DFT results

Q: What does rVV10 give for ordered Hf0.25Zr0.75Cl2 (Cm)?
A: The density is 4.638 g/cm³, the mean distance to the nearest neighbour is 2.616 Å, the lattice constant a is 11.79 Å, the lattice constant b is 6.832 Å, the lattice constant c is 7.158 Å and the β of the conventional cell is 114.0 °.

Q: What does DFT (LDA) give for the (110) surface plane of ordered Ga0.7Al0.3 (C2/m) (thickness t = 15.3 Å) (remark: doubtful: it includes the strain energy of another functional's geometry)?
A: The surface energy is 0.76 J/m².